Simulation summary

1. rock-salt baria (210), a half-occupied layer of BaO termination above BaO: r²SCAN occupied surface-state level above the bulk VBM 0.20 eV, average surface stress (f_xx + f_yy)/2 (positive in tension) 0.8 N/m
2. PtMgNd (112̄0) (P6̄2m), a half-occupied layer of Mg termination above 2 Nd: r²SCAN work function φ 2.76 eV